* YCuS₂ [P3m1, No. 156], element: Cu: r²SCAN volume that the loosest Cu atom takes up -0.7 Å³, change of the cell's net moment with one Cu atom removed 0.00 μB